First-principles data

When 8H-ZnS (P63mc, #186) (initial structure: P63mc, variant 1) is calculated with HSE06, the computed Eg (direct) is 3.486 eV. Experiment gives it a band gap of 3.83 eV (8H). We ran HSE06 on gamma-CuI (F-43m) and found that its computed Eg (direct) is 2.828 eV. As measured, it has a band gap of 3.06 eV (sphalerite, 298 K). We ran HSE06@PBE on CsRb3F2Br2 (I4/mmm, #139) and found that its computed Eg (direct) is 5.805 eV. We ran HSE06@PBE on SnGeO2 (P4/nmm) (+1.5% biaxial strain in the (001) plane, other dimensions held) and found that its computed Eg (direct) is 2.604 eV. We ran HSE06@PBE on Cd3Se2Te (P63mc, #186) and found that its computed Eg (direct) is 0.822 eV. We ran HSE03 on KScTi2O6 (I-42m) (at 12 GPa) and found that its computed Eg (direct) is 3.435 eV. We ran HSE06+D4 on rhombohedral Bi2Se3 (R-3m) and found that its computed Eg (direct) is 0.584 eV. Measurements on it find a band gap of 0.27 eV (tetradymite, 298 K). When Fe2GeS2Se (Pc) (-0.8% uniaxial strain along [001]) is calculated with PBEsol, the computed Eg (direct) is 0.368 eV.